Computed values

Within HSE12s+SOC, Pb4Cd2S3Se3 (No. 12) is found to have a computed minimum direct energy gap of 0.812 eV.
Within B1WC, TiSn2S3Se3 (No. 156) (constrained to the ZrSn2S3Se3 lattice) is found to have a computed minimum direct energy gap of 1.221 eV.
Al2S2ClBr (Cm) (+2.4% biaxial strain in the (010) plane, other dimensions held) was studied in mTASK, where its computed minimum direct energy gap equals 5.330 eV.
Cs4Sn3PbSb4 (No. 156) (-2.4% (10-10) biaxial strain, out-of-plane dimension fixed) was studied in HSE06 hybrid DFT, where its computed minimum direct energy gap equals 0.581 eV, its strain energy Es equals 8.056 meV per atom and its average of the two in-plane principal stresses (tension taken as positive) equals -1.362 GPa.
Within SCAN, Li2TlI3 (P-4m2) (at 1 GPa) is found to have a computed minimum direct energy gap of 3.489 eV.
Rb2CsKAg4S4 (C2/m) (+2% biaxial strain in the (100) plane) was studied in HISS, where its computed minimum direct energy gap equals 1.840 eV, its strain energy Es equals 6.911 meV per atom and its average of the two in-plane principal stresses (tension taken as positive) equals 1.939 GPa.
Within HSE06 hybrid DFT, K3Bi3Te2SSe3 (No. 8) is found to have a computed minimum direct energy gap of 1.777 eV.
Sr2AuSb (No. 225) was studied in TPSS, where its computed minimum direct energy gap equals 0.713 eV.
GeS2 (Pnnm) was studied in HSE06 hybrid DFT, where its computed minimum direct energy gap equals 1.281 eV.
Cs2RbRhCl6 (No. 225) (+4.5% shear deformation between [110] and [001]) was studied in r2SCAN meta-GGA, where its computed minimum direct energy gap equals 2.144 eV.
Cu2CdSiS2Te2 (No. 5) ([001] axis strained uniaxially by +1%) was studied in r2SCAN+D3(BJ)-ATM, where its computed minimum direct energy gap equals 1.006 eV.
B4 MgSe (-1% (0001) biaxial strain) was studied in HSE06 hybrid DFT, where its computed minimum direct energy gap equals 3.724 eV. In experiments on unstrained MgSe (zinc blende, F-43m), the band gap is 4.05 eV (300 K).
Mg3ZnO4 (Pmmm) (-2% uniaxial strain along [010]) was studied in HSE06 hybrid DFT, where its computed minimum direct energy gap equals 5.525 eV.
CsKNa2Te2 (No. 99) (+1.2% (110) biaxial strain) was studied in mBEEF, where its computed minimum direct energy gap equals 2.691 eV.
Within DFT-LDA, InAlO3 (No. 160) ([11-20] axis strained uniaxially by +0.5%) is found to have a computed minimum direct energy gap of 2.409 eV.
PbTi2O5 (No. 59) (at a pressure of 1.5 GPa) was studied in HSE06 hybrid DFT, where its computed minimum direct energy gap equals 3.779 eV.
Within revM11, Na2CaHfTe4 (P2/m) (at 4 GPa) is found to have a computed minimum direct energy gap of 5.027 eV.
Within r2SCAN0, Al3P2Sb (P3m1) (-0.8% uniaxial strain along [11-20]) is found to have a computed minimum direct energy gap of 2.379 eV.
LiCdBiF6 (P3) was studied in optB88-vdW, where its computed minimum direct energy gap equals 4.779 eV.
CsYS2O8 (No. 164) (constrained to the CsScS2O8 lattice) was studied in HSE06 hybrid DFT, where its computed minimum direct energy gap equals 7.053 eV.
Within HSE06 hybrid DFT, Al2NP (Pmc21) (-4.5% uniaxial strain along [010]) is found to have a computed minimum direct energy gap of 1.870 eV.
OsGa3 (No. 136) (-1.2% (001) biaxial strain) was studied in HSE06 hybrid DFT, where its computed minimum direct energy gap equals 1.504 eV.
Within LC-ωPBE, SrCaHf2N4 (P4mm) is found to have a computed minimum direct energy gap of 7.737 eV.
Within HISS+SOC, Ba2Zn3CdO6 (No. 5) is found to have a computed minimum direct energy gap of 3.560 eV.